bcc Mo Σ13 (431)[-111] symmetric tilt grain boundary containing Mg, solute coverage of one atom per 1.01 nm² / RPBE (remark: the same calculation in r2SCAN missed its lab check) / lowest segregation energy, referenced to a substitutional site in bulk Mo (negative values favour segregation) -0.44 eV
palladium at the coincidence-lattice interface between the (001) faces of Mo and TiN, one solute atom per 0.79 nm², with TiN strained -0.7% and -0.7% to fit a 8:9 surface-cell match at 45° rotation / DFT (PBEsol) (remark: not checked against measurements; an idealized interface, with no sites tried inside the TiN) / lowest segregation energy, referenced to a substitutional site in bulk Mo (negative values favour segregation) -2.52 eV